| Compound | Symmetry | System | Method | Result |
|---|---|---|---|---|
| B2CoFe | P2_1/m | uniaxially strained by +2% along [100] | PET-OMat-S (machine-learned potential) | elastic strain energy 3.401 meV per atom; σ_uniaxial (tensile > 0) 6.832 GPa |
| Al3AsNP | P3m1 | uniaxially strained by +1.5% along [0001] | PBE+D3 | elastic strain energy 2.161 meV per atom; σ_uniaxial (tensile > 0) 2.786 GPa |
| MgZnO2 | P3m1 | -1.5% biaxial strain in the (0001) plane | PBEsol | elastic strain energy 3.639 meV per atom; average in-plane stress (σxx + σyy)/2 (tensile > 0) -3.177 GPa |
| wurtzite SiGe | P63mc | +4.5% biaxial strain in the (0001) plane | PET-OMAD-S (machine-learned potential) | elastic strain energy 42.86 meV per atom; average in-plane stress (σxx + σyy)/2 (tensile > 0) 6.642 GPa |
| defect chalcopyrite CdGa2Se4 | I-4 | +4.5% (001) biaxial strain | PET-OMAD-S (machine-learned potential) | elastic strain energy 11.80 meV per atom; average in-plane stress (σxx + σyy)/2 (tensile > 0) 1.563 GPa |
| WMo3 | P2/m | +1.5% uniaxial strain along [100] | EAM (force field) | elastic strain energy 3.419 meV per atom; σ_uniaxial (tensile > 0) 4.570 GPa |
| Ge2SiSn3 | Imm2 | +1% (001) biaxial strain | PBE | elastic strain energy 1.423 meV per atom; average in-plane stress (σxx + σyy)/2 (tensile > 0) 0.771 GPa |
| Al2LaO6Y | I-42m | uniaxially strained by -1.6% along [100] | PBEsol | elastic strain energy 2.706 meV per atom; σ_uniaxial (tensile > 0) -5.127 GPa |
| Rh3Si2 | P-3m1 | +2% biaxial strain parallel to (0001), zero out-of-plane strain | MACE-MPA-0 (machine-learned potential) | elastic strain energy 16.02 meV per atom; average in-plane stress (σxx + σyy)/2 (tensile > 0) 8.669 GPa |
| SeTeW | - | 2D form, uniaxial ε = +2.25% along the shortest lattice translation | rev-vdW-DF2 | elastic strain energy 5.146 meV per atom; in-plane uniaxial stress (+ tensile, − compressive) 2.104 N/m |
| Mg3MnO4 | Pm-3m | -2% (001) biaxial strain | PET-OMat-S (machine-learned potential) | elastic strain energy 7.287 meV per atom; average in-plane stress (σxx + σyy)/2 (tensile > 0) -5.982 GPa |
| Ba4NbS8Sb | C2/m | uniaxially strained by -1.2% along [010] | SevenNet-l3i5 (machine-learned potential) | elastic strain energy 0.792 meV per atom; σ_uniaxial (tensile > 0) -0.763 GPa |